Crystal	Case	Method	Average distance between the defect Si atom and 4 neighboring Si atoms [Å]
4H-silicon carbide	complex formed by a C vacancy and Si on the C site (VC–SiC), 4H structure, charge state -1, defect point group C1	RPBE at r²SCAN's lattice	2.192